{"compound": "α-quartz silicon(IV) oxide", "system": "(H_i + C_Si) complex, net spin 1 μB at charge 0 and 0 μB at charge -1, in a metastable form at charge -1", "method": "HISS", "remark": "it has rearranged away from the named sites; one charge is never the lowest (negative U); such values missed their lab check", "emission bandwidth at 0 K for hole capture by a center of charge -1 [eV]": 0.79}
{"compound": "hydroxylated α-Al2O3(1-102) with 4.1 terminal and 4.1 bridging OH per nm²", "system": "ordered monolayer of the aminosilane C12H29NSi (O-H* + R-SiMe2(NMe2) → O-SiMe2R* + HNMe2, R = octyl)", "method": "optB88-vdW on rev-vdW-DF2 geometries", "remark": "not checked against measurements; a small difference, which magnifies errors", "energy change per molecule added on taking the packing density from 2.05 to 2.74 per nm² (negative if energy is released) [eV]": -1.0}
{"compound": "oxidation of the Ge–Si bond in the SiGe cluster model Ge(SiH3)(OH)2-SiH3 by H2O2 in aqueous solution", "system": "no further explicit waters, etchant at 1 mol/L, multistep oxidation", "method": "ωB97M-V/C-PCM//B3LYP-D4", "remark": "this method missed its lab check; ωB97M-V's barriers for Ge and SiGe are far above those from measured etch rates", "largest free energy barrier at 25 °C measured from the reactants or any preceding minimum [kJ/mol]": 112.8, "log10(k_Eyring/s⁻¹) per bond at 25 °C with 1 mol/L etchant": -7.0}
{"compound": "4H-carborundum", "space_group": "#186", "system": "(C_i + Mg_Si) complex, 4H polytype, charge -1, spin 1/2, on the quasi-cubic site of Si, about Cs symmetry, nucleus: C with 4 Si at 1.88 to 1.91 Å, 2.7 Å from the atom with the most spin, mean of 2 alike", "method": "PBEsol on HSE06 geometries", "isotropic HFCC for ¹³C [MHz]": 54.7, "dipolar ¹³C hyperfine coupling constant T (A∥ = a_iso + 2T) [MHz]": 4.47, "∫(ρ↑ − ρ↓) dV over the atom's Voronoi cell [electrons]": 0.050}
{"compound": "a 6-layer stack of MoS2 in AbA CaC BcB CaC AbA BcB stacking", "system": "sites lettered from the bottom, anions in capitals", "method": "rev-vdW-DF2 with spin-orbit coupling", "remark": "not checked against measurements", "absolute Γ-point VBM position (referenced to the vacuum above) [eV]": -5.615, "VBM weight on layer 1 from the bottom [%]": 1, "VBM weight on layer 2 from the bottom [%]": 4, "VBM weight on layer 3 from the bottom [%]": 10, "VBM weight on layer 4 from the bottom [%]": 27, "VBM weight on layer 5 from the bottom [%]": 42}
{"compound": "amorphous In-Ga-Zn oxide (In:Ga:Zn = 1:3:2)", "system": "Ga atom (neighbours O at 1.90, 1.95, 1.98 and 2.03 Å; H at 1.69 Å; nearest metal Zn at 2.82 Å; 1.69 Å from the defect) at an O vacancy with one H 3.9 Å away (charge -1; as H on metal; the missing O was bonded to 1 Ga and 3 Zn; the metals nearest to the vacant site are Ga at 1.6 Å, Zn at 1.6 Å, Ga at 2.0 Å, Ga at 3.2 Å and Ga at 3.3 Å)", "method": "r²SCAN", "remark": "such values missed their lab check; a learned potential made the glass; it may ionize in a larger cell; metals trap two of the electrons, and in HSE06 such forms are almost never as stable as charge +1", "quadrupole interaction constant C_Q of the ⁷¹Ga nucleus [MHz]": -20.0, "quadrupolar asymmetry parameter η_Q": 0.78}
{"compound": "amorphous In-Ga-Zn oxide (In:Ga:Zn = 4:2:3)", "system": "O atom (of a hydroxyl; neighbours Zn at 1.98 Å (which has 4 O), In at 2.17 Å (5 O), In at 2.58 Å (5 O); H at 0.982 Å; 0.98 Å from the defect) at interstitial H (charge +1; as a hydroxyl; nearest metals Zn at 2.5 Å, In at 2.6 Å, In at 2.9 Å, In at 3.1 Å and Ga at 3.2 Å), 1 eV broadening, energy scale calibrated to ZnO's measured peak", "method": "r2SCAN with a full core hole", "remark": "not checked against measurements; a learned potential made the glass", "X-ray absorption cross-section σ at O K-edge peak 1 of 2 [Mb]": 0.79, "cross section at the 2nd of 2 maxima in the O K-edge NEXAFS [Mb]": 1.48}
{"compound": "short-circuited Co/wz-ZnO/Co heterostructure with all layers (0001)-oriented", "system": "8 cation planes thick, hcp Co strained to fit the film, abrupt single-domain model, planes counted from the interface that the polarization points away from", "method": "r2SCAN+rVV10", "remark": "not checked against measurements; an electrode reconstructed", "out-of-plane polar off-centering of cations relative to anions in cation plane 7 [Å]": 0.64, "out-of-plane polar off-centering of cations relative to anions in cation plane 8 [Å]": 0.72}
{"compound": "Cu2Al3", "space_group": "#164", "system": "freestanding 0.82 nm (11-20) film, 4 atomic layers", "method": "RPBE on rescaled r2SCAN geometries", "N(E_F) [states/(eV atom)]": 0.328}
{"compound": "OH⁻-mediated Si–N bond breaking in the Si(NH2)3-NH2 cluster model of silicon nitride in water", "system": "1 further explicit water, etchant at 1 mol/L, associative path", "method": "LC-ωPBE-D3(BJ)/SMD//B3LYP-D4", "remark": "this method missed its lab check; in ωB97M-V/SMD it lies below a neighboring minimum, so is no barrier from that side; with so few waters the separated reactants lie too high, so the etchant seems too reactive", "relative Gibbs energy of TS2 (hydrogen transfer, 25 °C, separated reactants as zero) [kJ/mol]": 35.7}
{"compound": "yttrium adatom on gold (100)", "method": "transition-state theory on PBEsol with r2SCAN+rVV10's prefactor", "remark": "the same calculation in r2SCAN+rVV10 missed its lab check on barriers; the adatom is metastable, as it's lower once it enters or rearranges the surface; the prefactor is assumed, and may be tenfold off", "single-path rate of place exchange between adatom and surface atom at 25 °C [s⁻¹]": 4.5e+09, "single-path rate of place exchange between adatom and surface atom at 100 °C [s⁻¹]": 1.6e+10, "single-path rate of place exchange between adatom and surface atom at 250 °C [s⁻¹]": 6.9e+10}
{"compound": "clean Ru(0001)", "system": "Al atom (bonded to 3 Ru of the surface) of the adsorbed product of the step AlMe2* → AlMe* + Me* (earlier: AlMe3 monomer dissociates at its bond to Me), coverage 0.99 per nm²", "method": "r2SCAN+rVV10", "remark": "one Me had left the Al atom beforehand, which the equation doesn't show; the product may have lower forms", "distance from Al to the nearest surface Ru atom [Å]": 2.44, "distance from Al to the farthest surface Ru atom bonded to it [Å]": 2.47, "vertical offset Δz from the highest non-H atom of the pre-adsorption surface [Å]": 1.9}
{"compound": "beta-gallia", "space_group": "#12", "system": "(Sn_Ga + Be_Ga) complex, charge +1, spin 1/2, on the Ga site with 4 O at a mean 1.84 Å and the Ga site with 6 O at a mean 2.00 Å, about Cs symmetry, nucleus: Ga with 4 O at 1.83 to 1.88 Å, 4.39 Å from the atom with the most spin", "method": "HSE", "⁶⁹Ga quadrupole coupling constant [MHz]": 17.9, "electric field gradient asymmetry parameter": 0.45, "∫(ρ↑ − ρ↓) dV over the atom's Voronoi cell [electrons]": 0.000}
{"compound": "monoclinic zirconium oxide", "system": "(Ta_Zr + Si_Zr) complex, charge -1, C1 symmetry", "method": "PBEsol at r2SCAN's lattice", "⟨d(Si–O)⟩ over 3 O neighbors of the defect Si [Å]": 1.779}
{"compound": "gas-phase dissociative electron attachment e⁻ + As(NEtMe)2(OH) → As(NEtMe)(OH) + NEtMe⁻", "method": "PBE0-D3(BJ)//ωB97X-D3(BJ)", "remark": "not checked against measurements", "0 K thermochemical limit for the reaction [eV]": 1.94}
{"compound": "the reaction 2 WOF4(g) + B2H6(g) → W(s) + WO2F2(g) + 2 BF3(g) + 3 H2(g)", "method": "RPBE//rev-vdW-DF2", "remark": "this method missed its lab check, putting depositions too far uphill", "reaction energy (electronic) [eV]": -2.52, "thermodynamic driving force as ΔG of reaction at 200 °C, each gas at 1 bar [eV]": -4.56, "thermodynamic driving force as ΔG of reaction at 300 °C, each gas at 1 bar [eV]": -4.92, "thermodynamic driving force as ΔG of reaction at 400 °C, each gas at 1 bar [eV]": -5.29}
{"compound": "indium gallium zinc oxide (InGaZnO4)", "space_group": "#10", "system": "(F_i + Li_Zn) complex, with its cations ordered, net spin 4 μB at charge +2 and 3 μB at charge +1", "method": "HISS", "remark": "the same atoms are lower as another defect; such values missed their lab check", "ħΩ (charge +2, +2/+1 configuration coordinate) [meV]": 24, "reorganization energy in charge state +1, from the optimized geometry of charge state +2 [eV]": 1.61, "S (q = +1, from the q = +2 geometry)": 49, "ħΩ (charge +1, +2/+1 configuration coordinate) [meV]": 30, "FWHM at 0 K of the luminescence from electron capture by a centre of charge +2 [eV]": 0.50}
{"compound": "bilayer of WSiGeN4 (N-Si-N-W-N-Ge-N from the bottom) on MoSi2N4 in AbBcBbA AbBcBbA stacking", "system": "sites lettered from the bottom, anions in capitals, strained to a common lattice", "method": "rev-vdW-DF2", "remark": "not checked against measurements", "energy relative to AbBcBbA BcCaCcB stacking [meV per unit cell]": 59.95, "interlayer spacing d (between the facing atomic planes) [Å]": 3.494, "electrostatic potential step Δφ across the slab (vacuum above minus below) [mV]": -547.7}
{"compound": "magnesium and tantalum co-doped ZrO2, monoclinic P21/c polymorph, 3.12% and 6.25% of cation sites respectively", "system": "stress-free, one quasi-random Zr29Ta2MgO64 cell", "method": "HSE06 on r2SCAN+rVV10 geometries", "remark": "not checked against measurements", "top of the occupied states relative to that of the polar Pca2_1 phase, anion-aligned [eV]": -0.02, "conduction-band offset relative to the polar Pca21 phase (anion-aligned) [eV]": -0.17}
{"compound": "a bilayer of α-In2Se3-type Ga2S3 (fourfold side down) on α-In2Se3-type Ga2S3 (fourfold side up) sliding from AcBbA BaAcB to AcBbA CbBaC stacking", "system": "sites lettered from the bottom, anions in capitals", "method": "optB86b-vdW", "remark": "not checked against measurements; this method probably binds layers somewhat too strongly", "interlayer binding energy (in AcBbA CbBaC stacking) [meV/Å²]": 19.43}
{"compound": "substitutional Mg on Ti sites at the (113) twin boundary in C54 TiSi2", "system": "2.79 solute atoms per nm², with a the shortest axis and c the longest", "method": "r2SCAN + Landauer transport", "remark": "this method missed its lab check on pure metals' clean boundaries; the solute changed the boundary's structure; may not be converged", "increase in resistance-area product over the clean boundary [fΩ m²]": 0.57, "AR [fΩ m²]": 2.24, "average reflection probability R [%]": 57.4, "Landauer G/A [×10¹⁵ S/m²]": 0.2559}
{"compound": "zirconium (Zr)", "space_group": "#194", "system": "rhenium diffusion by exchange with a vacancy, on Zr's site, paired with a vacancy of Zr", "method": "PBEsol on r2SCAN geometries", "remark": "the same calculation in r2SCAN missed its lab check on differences between solutes", "activation energy for diffusion including vacancy formation, thermal equilibrium vacancies [eV]": 2.94, "extrinsic diffusion activation energy (fixed vacancy concentration) [eV]": 0.76}
{"compound": "dinickel silicide (Ni2Si)", "space_group": "#62", "system": "titanium diffusion by exchange with a vacancy, on Ni's site, paired with a vacancy of Ni, axes b < a < c, rich limits set by the pure elements or spontaneous vacancies, ignoring other compounds", "method": "PBEsol on r2SCAN geometries", "remark": "the same calculation in r2SCAN missed its lab check; diffusion in real samples may be far faster", "Q with thermal equilibrium vacancies (Ni-rich limit) [eV]": 2.73, "Q with thermal equilibrium vacancies (Si-rich limit) [eV]": 1.79}
{"compound": "slab of Al0.25Ga0.75N with SiO2-covered polar faces", "system": "N atom (bonded to 1 Al at 1.79 Å and 2 Ga at 1.84 to 1.85 Å; 0.0 Å from the defect's centre; 1.0 Å into the Al0.25Ga0.75N from the interface at the N face (000-1) of Al0.25Ga0.75N) at an N dangling bond (backed by two Ga and one Al) (charge -1; 1.0 Å into the Al0.25Ga0.75N from the interface at the N face (000-1) of Al0.25Ga0.75N) in a stack", "method": "PBEsol ΔSCF on HSE06 geometries", "remark": "atoms' shifts narrowly missed their lab check; one small model of the interface", "E_B(N 1s, with defect) − E_B(N 1s, same atom without defect) [eV]": -2.67, "contribution of initial-state effects to the nitrogen 1s XPS shift compared with the same atom without the defect [eV]": -2.18, "final-state relaxation contribution to the N 1s BE shift vs. the same atom with no defect [eV]": -0.49}